* antiperovskite Mn3AlN (Pm-3m): DFT (PBEsol) average volume per atom 10.4 A^3/atom
* Cs2Ge2Br3I3 (Cm), -2.4% biaxial strain in the (001) plane: DFT (PBEsol) average volume per atom 36.0 A^3/atom
* CdHgI₄ (No. 115): PBEsol+D3(BJ) average volume per atom 37.1 A^3/atom
* Bi₄Ge (No. 139): DFT (PBE) average volume per atom 29.6 A^3/atom
* Li₂NbO₆V (No. 146): DFT-LDA average volume per atom 9.7 A^3/atom
* GeHfO₈SiSn (No. 2): PET-MAD-S 1.6 (machine-learned potential) average volume per atom 10.4 A^3/atom
* GeSi₇Sn₂ (No. 160): DFT (PBEsol) average volume per atom 22.9 A^3/atom
* Ag₂Cl₃P₃Ta₂ (No. 38): WC average volume per atom 18.6 A^3/atom